Calculated properties

Nb4W2Si3Ge in Amm2, No. 38 by MACE-MPA-0 (machine-learned potential) -> formation energy per atom -0.44 eV atom⁻¹
LaFeCoAsN in Cmc2_1, No. 36 by PBEsol -> formation energy per atom -0.82 eV atom⁻¹
SrZn3 in Pmmn, No. 59 by OFR2 (remark: doubtful: it includes the strain energy of another functional's geometry) -> formation energy per atom -0.22 eV atom⁻¹
NbMo5 in C2/m, No. 12 by PET-OMAD-S (machine-learned potential) -> formation energy per atom -0.05 eV atom⁻¹